compound	system	method	remark	electronic reaction energy [eV]	reaction free energy with each gas at 1 bar (200 °C) [eV]	reaction free energy with each gas at 1 bar (300 °C) [eV]	reaction free energy with each gas at 1 bar (400 °C) [eV]
reaction Mo(N(CH3)2)4(g) + 2 CH3OH(g) → Mo(s) + 4 HN(CH3)2(g) + 2 HCHO(g)	-	optB88-vdW//rev-vdW-DF2	this method missed its lab check, putting depositions too far uphill	0.91	-1.42	-1.87	-2.31
the reaction Co(CO)3(NO)(g) + 2 SiH3N(CH3)2(g) → CoSi2(s) + HN(CH3)2(g) + HCN(g) + 4 CO(g) + 7/2 H2(g) + NH3(g)	-	RPBE//rev-vdW-DF2	this method missed its lab check, putting depositions too far uphill	2.02	-3.14	-4.10	-5.05
reaction 1/2 [Cu(iPr-amd)]2(g) + 1/2 AlH3(N(CH3)3)(g) → Cu(s) + 1/2 AlH2(iPr-amd)(g) + 1/2 HiPr-amd(g) + 1/2 N(CH3)3(g)	HiPr-amd: N,N'-diisopropylacetamidine, iPr-amd: N,N'-diisopropylacetamidinate	r2SCAN+rVV10//rev-vdW-DF2	this method missed its lab check, putting depositions too far uphill	-1.02	-1.48	-1.58	-1.68
reaction W((CH3)3CN)2(N(CH3)2)2(g) + 2 AlH3(N(CH3)3)(g) → W(s) + 2 AlH3(g) + 6 CH3NCH2(g) + 3 C2H6(g)	-	RPBE//rev-vdW-DF2	this method missed its lab check, putting depositions too far uphill	5.63	-1.33	-2.61	-3.88
reaction Ni(Me-amd)2(g) + 15/2 O2(g) → Ni(s) + 4 CO2(g) + 4 HCN(g) + 7 H2O(g)	Me-amd: N,N'-dimethylacetamidinate	rev-vdW-DF2	this method missed its lab check, putting depositions too far uphill	-26.04	-30.78	-31.72	-32.65
reaction Ti(N(CH3)2)4(g) + 2 SiH3CH3(g) → TiSi2(s) + 2 HN(CH3)2(g) + 2 CH3NCH2(g) + 2 H2(g) + 2 CH4(g)	-	optB88-vdW//rev-vdW-DF2	this method missed its lab check, putting depositions too far uphill	2.22	-0.89	-1.51	-2.13